First-principles data

Ta2HfNbV2C4 [Pc], SL with (m, n) = (2, 2) | r2SCAN | average bond length from Nb to its 3 closest atoms: 2.144 Å | average bond length from Hf to its 3 closest atoms: 2.203 Å
CaCl2 (calcium chloride), sheet, two stacked monolayers, same orientation, chlorine above deeper-lying chlorine | optB88-vdW | VBM depth below vacuum: 8.14 eV
WMoS4 [P-6m2] | SevenNet-0+D3(BJ) (machine-learned potential) | enthalpy of formation: -1.03 eV atom⁻¹
CdCl2 (cadmium chloride), sheet, 180°-twisted bilayer, Cl-on-Cl stacking | r2SCAN | calculated band-gap energy: 4.50 eV
WS2 (tungsten disulfide), sheet, 2L, parallel orientation, S eclipsing S | PBE+D3(BJ) | lattice parameter a: 3.156 Å | average nearest-neighbor distance ⟨dNN⟩: 2.409 Å | out-of-plane distance between the outermost atoms: 9.836 Å | spacing d between monolayer centers in the bilayer: 6.683 Å
SiGeO4 [Cmmm], 1 + 1 superlattice | PBE | calculated band-gap energy: 2.74 eV
Bi2Te3 (bismuth telluride), sheet, two monolayers in the same orientation, tellurium above bismuth | LDA | interlayer binding energy of the bilayer: 0.220 J/m²
InTe (indium monotelluride), sheet, two monolayers stacked with a 180° twist, tellurium above indium | PBE+D3(BJ) | lattice parameter a: 4.293 Å | average nearest-neighbor distance ⟨dNN⟩: 2.815 Å | out-of-plane distance between the outermost atoms: 14.38 Å | spacing d between monolayer centers in the bilayer: 8.788 Å
InGaTe2, sheet, two monolayers stacked with a 180° twist, tellurium above gallium | HSE06@PBE (remark: doubtful) | CBM depth below vacuum: 3.87 eV
BiSbSe2Te, sheet | LDA | enthalpy of formation: -0.14 eV atom⁻¹
TiPtSi [F-43m] | PBEsol | calculated band-gap energy: 0.87 eV
CsSnClIBr [P4/mmm], SL with (m, n) = (1, 1) | PBE | atomic volume: 42.4 Å³/atom
Al2AsP [R3m], SL with (m, n) = (1, 1) | PBEsol | static dielectric constant ε0: 11.0
Ga3AlP2As2 [Cm] | r2SCAN | enthalpy of formation: -0.52 eV atom⁻¹
Ti2Ta2CN [Cmmm], SL with (m, n) = (1, 1) | LAK | calculated band-gap energy: 0.00 eV
HfMoC2 [P-3m1] | PBE | atomic volume: 11.9 Å³/atom